Simulation summary

formula & symmetry & system & functional & remark & result & measured \\
\hline
copper tantalum oxide (Cu₂Ta₄O₁₁) & Cc & (0 1 0) facet & r2SCAN+U & - & E_surf 1.1 J m⁻² & - \\
vanadium boride (VB₄) & Pnnm & - & DFT-r2SCAN & - & density ρ 4.00 g/cc; E_coh per atom 6.21 eV per atom; DOS at the Fermi level 0.31 per eV per atom & - \\
CaMg₃Ge₄As₈ & P4̄ & - & r2SCAN+rVV10 & - & mean atomic volume 25 A^3/atom & - \\
LiSr₂Al(CN₂)₄ & Pbcn & - & r2SCANh & - & calculated VBM–CBM gap 4.6 eV & - \\
thulium copper oxide (TmCuO₃) & Pnma & - & r2SCAN+U+rVV10 & 4f levels left out & calculated direct gap E_g^dir 1.26 eV; calculated E_g (with SOC) 1.11 eV & - \\
sodium titanium fluoride (Na₂TiF₆) & R3 & - & r2SCAN, of the electrons alone, at long wavelengths & - & birefringence 0.022; refractive index n 1.415 & Na2TiF6 (hexagonal, P321): refractive index = 1.419 (at 589 nm, in the basal plane) \\
SbSe₂ & P3̄m1 & - & G0W0@r2SCAN & - & band narrowing at E_F from r2SCAN to G0W0 -2 %; occupied quasiparticle bandwidth from one-shot GW on r2SCAN 5.98 eV; Z(E_F) from r2SCAN-based G0W0 0.68 & - \\
NOF & Pnma & (1 0 1) facet & r2SCAN+rVV10 & - & E_surf 0.1 J m⁻² & - \\
molybdenum oxide (MoO₃) & Pmc2₁ & wavelength: 193 & DFT-HSE06 & - & real part of the complex refractive index at 193 nm from HSE06 bands 1.79; HSE06 birefringence at 193 nm 0.723 & - \\
Mn-Fe compound Mn₃Fe & Pm3̄n & - & DFT-r2SCAN & - & magnetization M 0.0 μ_B/atom & - \\
MgSnAs8 & C2221 & - & r2SCAN+rVV10 & - & mean atomic volume 24 A^3/atom & - \\
Na3Ag4Fe2Cr3O16 & Cm & - & r2SCAN+U & - & maximum magnetic moment on an individual atom 3.78 μ_B; volume magnetization μ_0M 0.03 T; energy of the lowest non-ferromagnetic order relative to the ferromagnetic state -177.2 meV per magnetic atom & - \\
BeGeAs2 & I-42d & bands: hse06, direction: fastest, kelvin: 300, field: 100, length: 50 & ensemble Monte Carlo (on r2SCAN's valleys corrected by HSE06) & - & peak drift velocity v_p of electrons 0.77 10⁷ cm/s; field required for 90% of maximum electron velocity 22 kV/cm; electron drift velocity reduction from E_peak to 2E_peak 8 %; v_drift (electrons, F = 100 kV/cm) 0.67 10⁷ cm/s; average energy per electron in an electric field of 100 kV/cm 0.272 eV; mean electron velocity over the first 50 nm of travel (E = 100 kV/cm) 1.03 10⁷ cm/s & - \\
indium tin telluride (In₂SnTe₃) & P3m1 & - & r2SCAN+rVV10 & - & density ρ 5.73 g/cc; signed distance to the hull of all other phases (positive above) 31 meV atom⁻¹; E_coh per atom 3.04 eV per atom & - \\
Na3W2O7 & Cmc21 & wavelength: 633, thickness: 10 & DFT-PBEsol & - & reflectance contrast between polarisations at 633 nm 15 points & - \\
Rh-Sn-Bi compound Rh₆Sn₅Bi & P2₁/m & (0 0 1) facet & DFT-r2SCAN & - & work function Φ 4.3 eV & - \\
manganese scandium oxide (Mn₃ScO₆) & P1̄ & - & DFT-HSE06 & - & calculated direct gap E_g^dir 1.80 eV & - \\
calcium aluminum oxide (CaAl₄O₇) & C2/c & - & DFT-HSE06 & - & calculated VBM–CBM gap 5.8 eV & - \\
lutetium gallium oxide (LuGaO₃) & P6₃cm & - & DFT-HSE06 & - & mean atomic volume 12 A^3/atom & - \\
Mn-Fe-Co compound MnFe₄Co₅ & P4/m & - & DFT-r2SCAN & - & density ρ 8.29 g/cc; signed distance to the hull of all other phases (positive above) -1 meV atom⁻¹; E_coh per atom 4.77 eV per atom; DOS at the Fermi level 0.18 per eV per atom & - \\
Ba₂CuTeO₆ & Cmc2₁ & - & r2SCAN+U & - & maximum magnetic moment on an individual atom 0.67 μ_B; volume magnetization μ_0M 0.00 T; energy of the lowest non-ferromagnetic order relative to the ferromagnetic state -4.5 meV per magnetic atom & - \\
Hf₃C₂O & C2/m & - & DFT-r2SCAN & - & ρ_ph(300 K) along the best-conducting direction (r2SCAN) 16.45 μΩ·cm & - \\
potassium zirconium nitride (KZr₅N₆) & P6̄m2 & - & DFT-r2SCAN & - & r2SCAN plasma frequency 2.49 eV; 300 K resistivity of 8-nm-wide square nanowires calculated with the r²SCAN functional 111.5 μΩ·cm; phonon-limited resistivity at 77 K from the Ziman formula (r2SCAN) 11.66 μΩ·cm; r2SCAN Drude scattering time τ at 300 K 5.9 fs; temperature coefficient of the phonon-limited resistivity at 300 K in r2SCAN 0.434 % per K; electrical resistivity anisotropy ratio (max/min) 36.56 & - \\
Na3Sm5Rh5Ta3O24 & P21/m & - & DFT-r2SCAN & - & static relative permittivity 32 & - \\
LiPbAt₃ & P3m1 & - & DFT-HSE06 & - & calculated VBM–CBM gap 2.1 eV & - \\
AgCdGaSiP₂S₂ & P4̄2₁m & - & TASK & - & calculated smallest vertical gap minus fundamental gap at the TASK level 0.00 eV & - \\
lanthanum magnesium tantalum nitride (LaMg₂TaN₄) & I4̄2m & - & DFT-r2SCAN & - & calculated VBM–CBM gap 3.0 eV & - \\
ordered Zr₀.₅Ti₀.₅ & Pmma & - & PBEsol, from the Fermi surface & - & direction-averaged plasma frequency 3.81 eV & - \\
Zn2AlPN4 & Pmn21 & - & a calculation of effective masses (r2SCAN on HSE06's structure, without spin-orbit coupling) & - & energy separation between the CBM and the opposite-spin conduction band edge 0.00 eV; splitting between the lowest and next conduction bands at the conduction band minimum 1.98 eV; minimum VB1–VB2 splitting over states near the VBM 0.21 eV; smallest principal effective mass of holes 0.54 m0; largest principal effective mass of holes 6.46 m0; absolute VBM offset between spin channels 0.00 eV & - \\
YAlSeS₂ & Pnma & (1 0 1) facet & r2SCAN+rVV10 & - & E_surf 0.8 J m⁻² & - \\
ordered PbI₁.₅Cl₀.₅ & Pmn2₁ & carriers: electrons & DFT-HSE06 & - & minimum direct CB1–CB2 splitting near the CBM (HSE06, up to 5 eV) 0.04 eV; limited electron density-of-states effective mass (HSE06) 1.33 m0 & - \\
rhenium bromide (ReBr₃) & R3̄m & - & DFT-r2SCAN & - & mean atomic volume 32 A^3/atom & - \\